At the r²SCAN level, cleavage fracture along a (111) sheet of F_i defects in cubic Si (Fd-3m, no. 227) (1.95 F per nm² or 1 per 4 primitive cells of the plane, neutral cell, cut between atomic planes 2.36 Å apart) (remark: on a k-mesh that may miss the band edges) shows a calculated band-gap energy at an unrelaxed cleavage opening of 0.25 Å of 0.00 eV, a calculated band-gap energy at an unrelaxed cleavage opening of 0.45 Å of 0.00 eV, a calculated band-gap energy at an unrelaxed cleavage opening of 0.65 Å of 0.00 eV, a calculated band-gap energy at an unrelaxed cleavage opening of 0.9 Å of 0.00 eV, a calculated band-gap energy at an unrelaxed cleavage opening of 1.4 Å of 0.00 eV and a calculated band-gap energy at an unrelaxed cleavage opening of 2.2 Å of 0.00 eV.